Computed values

With DFT-PBEsol, we obtain for In₂AlAs₃ (space group Cc, #9) (biaxial ε∥ = -1%, (010) plane) a harmonic mean of the directional hole effective masses of 0.085 m_0, an energy difference ΔE with respect to the unstrained lattice of 1.992 meV atom⁻¹ and an average of the two in-plane principal stresses (tension taken as positive) of -1.209 GPa.

Calculations on Ge2HfSiO6 (space group P4/mmm) with DFT-PBE (remark: doubtful) yield a harmonic mean of the directional hole effective masses of 1.520 m_0.

Calculations on AgYSe2 (space group P3m1) with DFT-r2SCAN yield a harmonic mean of the directional hole effective masses of 0.523 m_0.

With PW91, we obtain for GeSi₂O₆ (space group C222, #21) (pressure: 9 GPa) (remark: doubtful) a harmonic mean of the directional hole effective masses of 2.402 m_0.

With TPSS, we obtain for GeSi3O8 (space group Cmmm) (-0.8% biaxial strain in the (001) plane) a harmonic mean of the directional hole effective masses of 1.226 m_0, an energy difference ΔE with respect to the unstrained lattice of 1.786 meV atom⁻¹ and an average of the two in-plane principal stresses (tension taken as positive) of -4.029 GPa.

Calculations on Ga4B3P7 (space group Cm) (-1.5% uniaxial strain along [001]) with DFT (LDA) (remark: doubtful) yield a harmonic mean of the directional hole effective masses of 0.262 m_0.

Calculations on HfZrTi2O8 (space group C2/m) (-0.5% biaxial strain in the (100) plane) with DFT-PBE yield a harmonic mean of the directional hole effective masses of 1.982 m_0.

With DFT-PBEsol, we obtain for Mg₃Al₂N₄ (space group C2/c, #15) (-1.2% uniaxial deformation along [100]) a harmonic mean of the directional hole effective masses of 0.730 m_0, an energy difference ΔE with respect to the unstrained lattice of 0.612 meV atom⁻¹ and a tension-positive uniaxial stress of -1.480 GPa.

Calculations on Sc₃AlN₄ (space group R3̄m, #166) (-1% uniaxial deformation along [112̄0]) with DFT-PBE (remark: doubtful: the gap is so narrow that the bands may be inverted) yield a harmonic mean of the directional hole effective masses of 0.407 m_0.

With DFT (LDA), we obtain for ScInN₂ (space group P4/mmm, #123) (uniaxial strain ∥ [110]: +1%, transverse dimensions constant) (remark: doubtful) a harmonic mean of the directional hole effective masses of 0.565 m_0.

With DFT-PBEsol, we obtain for Hf2ZrTiO8 (space group Pmm2) (-2% biaxial strain in the (001) plane) a harmonic mean of the directional hole effective masses of 2.889 m_0, an energy difference ΔE with respect to the unstrained lattice of 5.333 meV atom⁻¹ and an average of the two in-plane principal stresses (tension taken as positive) of -2.175 GPa.

Calculations on zincblende GaP ([110], [001] shear strain component = +3%) with DFT-PBEsol yield a harmonic mean of the directional hole effective masses of 0.220 m_0, an energy difference ΔE with respect to the unstrained lattice of 3.827 meV atom⁻¹ and a σ_shear of 2.037 GPa. In the lab, unstrained GaP (F-43m) shows a hole mass of 0.5 m_e (mean value).

Calculations on MgZnSSe (space group Pmm2, #25) (+1% uniaxial deformation along [001]) with PBEsol+SOC yield a harmonic mean of the directional hole effective masses of 0.409 m_0.

With DFT-r2SCAN, we obtain for GeO (space group Cmce, #64) a harmonic mean of the directional hole effective masses of 0.971 m_0.

With r²SCAN+rVV10, we obtain for ScB₅N₆ (space group Amm2, #38) (remark: doubtful) a harmonic mean of the directional hole effective masses of 1.268 m_0.

Calculations on HfSnS₄ (space group I4̄, #82) with DFT-PBE yield a harmonic mean of the directional hole effective masses of 1.471 m_0.